When Ga2InN3 (P3m1, trigonal) (at the lattice parameters of InAl2N3) is calculated with DFT-r2SCAN, the calculated direct band gap is 0.973 eV.